Relaxed structures from a DFT study of Se on Ge's site at the perfect screw dislocation in Ge (Fd-3m)

They can include metastable forms and reference structures, such as a clean host or a free molecule. Learned potentials proposed many of the starting structures, and made any amorphous part.

The defect in the dipole's cell (Ge575Se, charge -1, net moment 0.6 μB), relaxed in r2SCAN:
576
Lattice="21.2816 -19.7002 2.0054 20.7081 19.7002 -2.014 0 0 16.0607" pbc="T T T"
Ge 30.174 10.25 -1.012
Ge 27.841 9.475 -0.777
Ge 13.866 6.906 -0.655
Ge 13.871 9.366 -0.718
Ge 25.52 6.198 -0.566
Ge 16.188 10.209 -0.579
Ge 23.176 10.287 -0.569
Ge 25.49 13.59 -0.61
Ge 18.554 6.138 -0.485
Ge 20.868 6.984 -0.477
Ge 20.858 9.443 -0.521
Ge 16.185 12.67 -0.545
Ge 23.169 12.748 -0.516
Ge 18.5 13.51 -0.47
Ge 18.586 3.681 -0.337
Ge 18.474 15.969 -0.331
Ge 20.78 16.824 -0.312
Ge 20.714 19.28 -0.056
Ge 16.449 0.379 -0.028
Ge 40.803 0.405 0.006
Ge 14.191 -0.475 0.053
Ge 5.84 0.476 0.094
Ge 25.775 -3.63 0.419
Ge 14.117 -2.939 0.372
Ge 5.713 2.923 0.378
Ge 36.058 3.621 0.382
Ge 33.733 2.765 0.513
Ge 28.127 -2.813 0.593
Ge 8.046 3.672 0.629
Ge 11.827 -6.297 0.742
Ge 11.838 -3.877 0.663
Ge 8.047 6.152 0.736
Ge 30.457 -6.958 0.893
Ge 31.355 6.957 0.869
Ge 31.358 9.421 0.942
Ge 30.462 -9.429 0.962
Ge 10.36 9.423 1.017
Ge 9.473 -6.99 1.078
Ge 10.361 6.955 1.095
Ge 32.764 -6.133 1.236
Ge 29.013 6.224 1.19
Ge 12.694 10.204 1.238
Ge 29.009 3.783 1.294
Ge 26.677 10.288 1.279
Ge 26.677 12.757 1.344
Ge 32.746 -3.64 1.368
Ge 7.068 -2.773 1.437
Ge 12.753 2.797 1.409
Ge 15.051 6.105 1.4
Ge 17.362 9.402 1.443
Ge 24.35 9.472 1.421
Ge 15.009 13.491 1.448
Ge 22.041 6.169 1.538
Ge 17.371 6.943 1.494
Ge 24.356 7.012 1.456
Ge 19.679 10.245 1.485
Ge 19.67 12.703 1.53
Ge 21.983 13.548 1.516
Ge 4.754 -3.641 1.564
Ge 35.093 -2.932 1.591
Ge 26.706 2.917 1.583
Ge 15.071 3.644 1.555
Ge 10.756 -0.57 1.676
Ge 19.762 2.857 1.705
Ge 22.068 3.709 1.679
Ge 21.951 16.005 1.662
Ge 34.925 -0.49 1.887
Ge 17.542 -0.454 2.04
Ge 24.443 -0.388 1.996
Ge 2.29 0.44 1.987
Ge 12.972 0.369 1.968
Ge 19.843 0.404 1.988
Ge 37.262 0.373 1.985
Ge 26.731 0.471 2.009
Ge 6.974 -0.341 2.124
Ge 20.037 -16.84 2.271
Ge 22.343 -15.984 2.293
Ge 22.249 -3.693 2.308
Ge 17.596 -2.911 2.278
Ge 37.241 2.822 2.344
Ge 22.32 -13.524 2.432
Ge 19.958 -6.999 2.439
Ge 15.289 -3.758 2.381
Ge 24.557 -2.837 2.362
Ge 4.542 3.743 2.39
Ge 17.652 -12.767 2.47
Ge 24.635 -12.681 2.513
Ge 17.647 -10.305 2.524
Ge 24.635 -10.22 2.548
Ge 19.965 -9.459 2.482
Ge 15.301 -6.215 2.521
Ge 22.274 -6.151 2.454
Ge 15.329 -13.61 2.559
Ge 26.96 -6.912 2.633
Ge 10.626 -2.898 2.608
Ge 12.984 -9.504 2.728
Ge 26.952 -9.373 2.69
Ge 12.988 -7.052 2.736
Ge 32.5 3.591 2.656
Ge 29.295 -6.104 2.84
Ge 29.336 -3.625 2.754
Ge 9.201 3.007 2.762
Ge 32.529 6.069 2.797
Ge 30.077 0.34 2.993
Ge 9.104 0.596 3.049
Ge 30.177 10.256 3.007
Ge 33.974 -7.039 3.239
Ge 8.301 -6.131 3.156
Ge 30.181 2.8 3.189
Ge 11.549 6.114 3.173
Ge 8.318 -3.657 3.283
Ge 11.551 3.643 3.318
Ge 27.852 6.992 3.264
Ge 13.865 9.398 3.298
Ge 27.85 9.459 3.255
Ge 31.634 -2.831 3.433
Ge 13.872 6.933 3.363
Ge 16.189 10.216 3.433
Ge 23.171 10.28 3.443
Ge 25.484 13.579 3.391
Ge 18.545 6.131 3.526
Ge 25.524 6.195 3.457
Ge 20.861 6.977 3.533
Ge 20.853 9.437 3.49
Ge 16.182 12.674 3.464
Ge 23.165 12.739 3.495
Ge 18.496 13.518 3.544
Ge 36.273 -3.751 3.596
Ge 3.547 -2.838 3.631
Ge 16.264 2.818 3.623
Ge 25.542 3.739 3.595
Ge 38.583 -2.909 3.696
Ge 23.237 2.891 3.709
Ge 18.575 3.671 3.672
Ge 18.473 15.978 3.683
Ge 20.778 16.828 3.705
Ge 38.52 -0.451 3.931
Ge 3.382 -0.392 3.982
Ge 21.018 -0.422 4.019
Ge 27.983 -0.333 4.049
Ge 33.913 0.346 4.048
Ge 16.309 0.371 3.992
Ge 23.306 0.436 3.987
Ge 40.826 0.403 3.985
Ge 20.698 19.281 3.979
Ge 13.991 -0.492 4.101
Ge 5.639 0.462 4.072
Ge 23.52 -16.807 4.273
Ge 18.851 -16.032 4.309
Ge 18.766 -3.733 4.303
Ge 21.073 -2.877 4.282
Ge 21.144 -12.724 4.449
Ge 18.788 -6.192 4.44
Ge 25.742 -3.656 4.44
Ge 14.114 -2.941 4.386
Ge 5.711 2.924 4.393
Ge 36.057 3.639 4.418
Ge 18.827 -13.571 4.456
Ge 25.806 -13.5 4.524
Ge 21.136 -10.264 4.492
Ge 16.473 -9.497 4.548
Ge 23.455 -9.422 4.539
Ge 16.474 -7.035 4.516
Ge 23.447 -6.962 4.49
Ge 31.703 -0.541 4.525
Ge 14.15 -12.808 4.618
Ge 25.763 -6.118 4.593
Ge 11.782 -3.692 4.638
Ge 28.041 -2.78 4.592
Ge 33.744 2.782 4.56
Ge 28.128 -12.685 4.698
Ge 14.158 -10.347 4.685
Ge 28.13 -10.228 4.714
Ge 11.782 -6.172 4.743
Ge 7.99 3.859 4.684
Ge 8.002 6.278 4.766
Ge 30.47 -6.986 4.908
Ge 31.348 6.932 4.87
Ge 30.459 -9.446 4.974
Ge 10.366 9.425 5.034
Ge 31.354 9.401 4.952
Ge 9.467 -6.976 5.102
Ge 10.357 6.966 5.104
Ge 32.827 -6.303 5.247
Ge 29.036 6.115 5.224
Ge 32.842 -3.886 5.333
Ge 29.045 3.629 5.285
Ge 12.7 10.196 5.288
Ge 26.662 10.305 5.284
Ge 7.075 -2.813 5.417
Ge 15.048 6.092 5.414
Ge 24.343 9.471 5.435
Ge 26.661 12.764 5.357
Ge 12.763 2.759 5.453
Ge 17.368 6.937 5.509
Ge 24.347 7.012 5.467
Ge 17.362 9.4 5.457
Ge 19.68 10.244 5.498
Ge 19.673 12.705 5.54
Ge 15.022 13.477 5.474
Ge 21.989 13.553 5.527
Ge 4.758 -3.66 5.564
Ge 35.114 -2.943 5.617
Ge 26.707 2.905 5.61
Ge 15.078 3.624 5.574
Ge 22.033 6.171 5.55
Ge 9.071 0.55 5.691
Ge 19.751 2.858 5.716
Ge 22.057 3.712 5.689
Ge 21.961 16.013 5.673
Ge 35.188 -0.479 5.933
Ge 17.54 -0.458 6.002
Ge 6.854 -0.388 5.988
Ge 24.455 -0.397 6.043
Ge 19.825 0.402 5.971
Ge 37.444 0.373 6.01
Ge 26.745 0.459 5.976
Ge 12.855 0.325 6.13
Ge 2.289 0.438 6.05
Ge 20.04 -16.844 6.277
Ge 22.347 -15.994 6.302
Ge 22.238 -3.695 6.33
Ge 17.587 -2.912 6.283
Ge 37.276 2.818 6.349
Ge 22.324 -13.535 6.444
Ge 15.284 -3.764 6.399
Ge 24.545 -2.844 6.383
Ge 4.54 3.741 6.401
Ge 17.653 -12.759 6.49
Ge 24.639 -12.692 6.528
Ge 17.647 -10.3 6.541
Ge 19.964 -9.457 6.5
Ge 19.955 -6.998 6.46
Ge 15.299 -6.222 6.527
Ge 22.269 -6.153 6.472
Ge 15.335 -13.602 6.588
Ge 24.63 -10.235 6.561
Ge 26.95 -6.957 6.637
Ge 9.2 2.875 6.63
Ge 12.975 -9.506 6.711
Ge 26.956 -9.421 6.698
Ge 12.978 -7.044 6.699
Ge 29.274 -3.677 6.702
Ge 32.505 3.618 6.689
Ge 29.276 -6.143 6.842
Ge 10.627 -3.025 6.769
Ge 32.522 6.095 6.817
Ge 30.172 10.249 7.013
Ge 31.786 -0.655 7.081
Ge 10.726 -0.615 7.061
Ge 8.28 -6.128 7.178
Ge 11.529 6.106 7.182
Ge 27.83 7.024 7.225
Ge 27.838 9.476 7.244
Ge 33.987 -7.054 7.307
Ge 8.277 -3.659 7.328
Ge 31.633 -3.065 7.273
Ge 30.189 2.851 7.332
Ge 11.511 3.633 7.303
Ge 13.874 9.357 7.318
Ge 13.868 6.9 7.379
Ge 25.487 13.594 7.413
Ge 18.551 6.139 7.543
Ge 25.516 6.199 7.465
Ge 20.864 6.986 7.55
Ge 20.855 9.445 7.507
Ge 16.191 10.203 7.452
Ge 23.173 10.29 7.458
Ge 16.191 12.662 7.485
Ge 23.167 12.751 7.512
Ge 36.294 -3.767 7.607
Ge 3.566 -2.838 7.635
Ge 16.279 2.826 7.649
Ge 25.528 3.743 7.601
Ge 18.504 13.507 7.562
Ge 38.594 -2.913 7.723
Ge 23.222 2.893 7.717
Ge 18.583 3.681 7.69
Ge 18.483 15.966 7.7
Ge 20.786 16.824 7.72
Ge 33.901 0.313 7.923
Ge 38.556 -0.458 7.994
Ge 3.52 -0.389 8.005
Ge 20.955 -0.423 8.029
Ge 16.449 0.38 7.999
Ge 23.243 0.437 7.983
Ge 40.83 0.406 8.027
Ge 20.724 19.279 7.976
Ge 14.191 -0.475 8.081
Ge 27.842 -0.398 8.055
Ge 5.837 0.476 8.122
Ge 23.515 -16.805 8.296
Ge 18.871 -16.022 8.322
Ge 18.751 -3.729 8.317
Ge 21.055 -2.878 8.296
Ge 30.065 0.537 8.318
Ge 25.743 -3.669 8.447
Ge 14.117 -2.939 8.401
Ge 5.712 2.923 8.407
Ge 36.076 3.624 8.416
Ge 18.839 -13.565 8.468
Ge 25.809 -13.502 8.548
Ge 21.152 -12.721 8.46
Ge 21.141 -10.263 8.505
Ge 16.463 -7.034 8.533
Ge 23.449 -6.963 8.503
Ge 18.777 -6.189 8.455
Ge 33.766 2.752 8.54
Ge 14.144 -12.782 8.636
Ge 16.47 -9.493 8.565
Ge 23.458 -9.422 8.552
Ge 25.768 -6.129 8.599
Ge 28.061 -2.825 8.601
Ge 14.144 -10.313 8.698
Ge 11.838 -3.878 8.691
Ge 8.045 3.67 8.659
Ge 28.123 -12.667 8.766
Ge 28.126 -10.215 8.76
Ge 11.827 -6.298 8.77
Ge 8.046 6.149 8.767
Ge 30.467 -6.981 8.916
Ge 31.349 6.969 8.889
Ge 30.464 -9.445 8.992
Ge 31.357 9.429 8.969
Ge 9.473 -6.991 9.105
Ge 10.361 6.949 9.128
Ge 10.362 9.415 9.05
Ge 28.994 6.276 9.217
Ge 32.795 -6.211 9.271
Ge 28.982 3.853 9.269
Ge 12.7 10.184 9.283
Ge 26.67 10.304 9.295
Ge 32.803 -3.749 9.365
Ge 12.753 2.798 9.44
Ge 15.051 6.105 9.436
Ge 24.346 9.48 9.448
Ge 26.673 12.768 9.367
Ge 7.065 -2.771 9.465
Ge 17.371 6.942 9.527
Ge 24.347 7.021 9.479
Ge 17.363 9.401 9.478
Ge 19.68 10.244 9.518
Ge 15.019 13.475 9.483
Ge 21.984 13.548 9.548
Ge 4.751 -3.638 9.59
Ge 35.124 -2.954 9.618
Ge 26.703 2.923 9.608
Ge 15.071 3.644 9.588
Ge 22.034 6.173 9.567
Ge 19.671 12.703 9.563
Ge 10.756 -0.569 9.703
Ge 19.753 2.859 9.735
Ge 22.057 3.714 9.705
Ge 21.952 16.006 9.697
Ge 35.069 -0.503 9.901
Ge 24.374 -0.396 10.033
Ge 2.296 0.44 10.019
Ge 12.972 0.37 9.998
Ge 19.824 0.406 10.027
Ge 37.359 0.372 10.014
Ge 26.633 0.462 9.96
Ge 17.529 -0.454 10.076
Ge 6.97 -0.34 10.154
Ge 20.047 -16.84 10.295
Ge 22.349 -15.983 10.322
Ge 22.233 -3.698 10.338
Ge 17.592 -2.911 10.311
Ge 15.287 -3.757 10.412
Ge 24.537 -2.843 10.383
Ge 37.273 2.823 10.365
Ge 4.544 3.744 10.421
Ge 22.322 -13.524 10.461
Ge 17.657 -12.764 10.501
Ge 24.636 -12.683 10.543
Ge 19.965 -9.46 10.512
Ge 19.954 -7 10.47
Ge 22.268 -6.155 10.483
Ge 15.338 -13.608 10.589
Ge 17.649 -10.303 10.554
Ge 24.634 -10.223 10.577
Ge 15.3 -6.213 10.552
Ge 10.626 -2.897 10.636
Ge 26.951 -9.381 10.72
Ge 26.956 -6.923 10.656
Ge 29.309 -3.658 10.727
Ge 32.557 3.653 10.659
Ge 12.984 -9.499 10.757
Ge 12.988 -7.048 10.766
Ge 9.2 3.006 10.794
Ge 32.546 6.118 10.819
Ge 29.294 -6.129 10.855
Ge 30.08 0.613 10.924
Ge 30.175 10.27 11.033
Ge 9.102 0.596 11.079
Ge 8.3 -6.127 11.182
Ge 30.202 3.022 11.185
Ge 11.549 6.113 11.207
Ge 33.988 -7.065 11.286
Ge 8.317 -3.655 11.31
Ge 27.827 7.054 11.27
Ge 13.866 9.395 11.343
Ge 27.837 9.503 11.278
Ge 31.637 -2.936 11.358
Ge 11.551 3.642 11.351
Ge 13.873 6.93 11.403
Ge 25.486 13.578 11.423
Ge 25.515 6.211 11.48
Ge 20.854 9.438 11.523
Ge 16.191 10.213 11.47
Ge 23.171 10.282 11.475
Ge 16.183 12.671 11.505
Ge 23.166 12.741 11.527
Ge 36.289 -3.768 11.623
Ge 25.524 3.753 11.601
Ge 18.545 6.132 11.56
Ge 20.86 6.979 11.565
Ge 18.497 13.516 11.581
Ge 38.594 -2.915 11.731
Ge 3.548 -2.838 11.663
Ge 16.263 2.818 11.656
Ge 23.225 2.899 11.733
Ge 18.573 3.672 11.705
Ge 18.471 15.976 11.723
Ge 20.776 16.827 11.742
Ge 27.975 -0.339 11.905
Ge 38.558 -0.457 11.975
Ge 3.381 -0.393 12.018
Ge 16.305 0.372 12.029
Ge 23.286 0.446 12.024
Ge 34.024 0.373 11.988
Ge 40.852 0.403 12.027
Ge 20.699 19.28 12.027
Ge 31.808 -0.585 12.143
Ge 13.987 -0.491 12.135
Ge 21.004 -0.419 12.059
Ge 5.638 0.463 12.105
Ge 23.522 -16.806 12.304
Ge 18.873 -16.026 12.339
Ge 18.765 -3.729 12.336
Ge 21.071 -2.874 12.315
Ge 14.114 -2.939 12.418
Ge 5.711 2.925 12.425
Ge 36.088 3.648 12.434
Ge 18.838 -13.566 12.486
Ge 21.153 -12.718 12.48
Ge 21.143 -10.257 12.522
Ge 16.477 -7.028 12.547
Ge 23.455 -6.951 12.517
Ge 18.792 -6.187 12.471
Ge 25.744 -3.638 12.454
Ge 25.808 -13.499 12.555
Ge 14.168 -12.784 12.644
Ge 16.482 -9.487 12.578
Ge 23.462 -9.414 12.569
Ge 25.775 -6.106 12.616
Ge 28.061 -2.774 12.575
Ge 33.778 2.796 12.551
Ge 28.129 -12.684 12.73
Ge 14.166 -10.329 12.714
Ge 28.13 -10.227 12.745
Ge 11.781 -3.687 12.669
Ge 7.99 3.86 12.715
Ge 11.782 -6.166 12.773
Ge 8.002 6.281 12.798
Ge 30.466 -6.984 12.933
Ge 31.358 6.966 12.893
Ge 30.46 -9.445 13.004
Ge 31.357 9.427 12.98
Ge 9.467 -6.966 13.131
Ge 10.356 6.971 13.136
Ge 10.363 9.433 13.067
Ge 28.991 3.765 13.234
Ge 29.021 6.221 13.225
Ge 32.818 -6.287 13.271
Ge 12.691 10.22 13.322
Ge 26.661 10.311 13.323
Ge 32.824 -3.86 13.351
Ge 7.076 -2.813 13.447
Ge 15.05 6.089 13.449
Ge 26.661 12.768 13.394
Ge 12.764 2.758 13.486
Ge 17.369 6.937 13.544
Ge 24.346 7.015 13.498
Ge 17.364 9.399 13.492
Ge 24.344 9.474 13.467
Ge 19.682 10.243 13.531
Ge 15.012 13.488 13.506
Ge 4.759 -3.661 13.597
Ge 35.113 -2.947 13.628
Ge 26.697 2.946 13.613
Ge 15.079 3.622 13.608
Ge 22.033 6.173 13.582
Ge 19.675 12.704 13.575
Ge 21.991 13.552 13.561
Ge 9.071 0.551 13.722
Ge 19.752 2.859 13.748
Ge 22.057 3.715 13.721
Ge 21.962 16.012 13.707
Ge 35.186 -0.485 13.938
Ge 26.83 0.498 13.913
Ge 17.541 -0.456 14.038
Ge 6.856 -0.387 14.019
Ge 24.512 -0.377 14.042
Ge 19.825 0.405 14.011
Ge 37.445 0.376 14.036
Ge 2.291 0.436 14.091
Ge 12.853 0.325 14.164
Ge 20.05 -16.843 14.311
Ge 22.354 -15.991 14.336
Ge 17.589 -2.91 14.317
Ge 15.286 -3.76 14.431
Ge 22.255 -3.681 14.358
Ge 24.569 -2.824 14.408
Ge 37.276 2.821 14.38
Ge 4.541 3.743 14.434
Ge 22.329 -13.531 14.476
Ge 17.663 -12.752 14.518
Ge 19.972 -9.449 14.53
Ge 19.965 -6.989 14.49
Ge 22.282 -6.142 14.502
Ge 15.345 -13.591 14.613
Ge 24.643 -12.686 14.56
Ge 17.655 -10.292 14.571
Ge 24.635 -10.228 14.592
Ge 15.303 -6.216 14.558
Ge 12.98 -9.492 14.739
Ge 26.96 -9.412 14.729
Ge 12.981 -7.033 14.729
Ge 26.953 -6.945 14.665
Ge 29.263 -3.661 14.705
Ge 31.79 -0.606 14.708
Ge 9.201 2.876 14.661
Ge 32.554 3.649 14.675
Ge 10.628 -3.023 14.802
Ge 32.525 6.124 14.841
Ge 29.277 -6.132 14.867
Ge 10.725 -0.614 15.095
Ge 8.281 -6.127 15.211
Ge 30.18 3.069 15.226
Ge 11.528 6.109 15.212
Ge 33.968 -7.018 15.346
Ge 31.592 -2.986 15.264
Ge 11.511 3.635 15.333
Ge 27.836 7.021 15.276
Ge 8.278 -3.659 15.359
Ge 36.271 -3.755 15.642
Ge 25.535 3.742 15.635
Ge 3.568 -2.84 15.669
Ge 16.282 2.824 15.681
Ge 23.229 2.894 15.745
Ge 38.577 -2.909 15.756
Ge 33.835 0.346 15.874
Se 30.12 0.676 15.945
Ge 38.515 -0.455 16.043
Ge 3.524 -0.391 16.041
Ge 23.299 0.439 16.007
Ge 20.993 -0.419 16.052
Ge 27.832 -0.384 16.054
Ge 23.515 -16.805 16.331
Ge 18.762 -3.724 16.346
Ge 21.069 -2.873 16.327
Ge 18.873 -16.02 16.353
Ge 18.841 -13.562 16.499
Ge 21.155 -12.715 16.491
Ge 21.148 -10.255 16.536
Ge 23.464 -6.945 16.535
Ge 18.784 -6.184 16.485
Ge 25.81 -13.498 16.58
Ge 16.475 -9.488 16.594
Ge 23.467 -9.409 16.583
Ge 16.468 -7.029 16.563
Ge 25.789 -6.103 16.632
Ge 14.153 -12.771 16.66
Ge 14.148 -10.304 16.726
Ge 28.124 -12.661 16.796
Ge 28.127 -10.207 16.791
